Computed values

compound, symmetry, system, method, change in volume [%]
TlAuAsCl, P3m1, at 2 GPa, rev-vdW-DF2, -7.729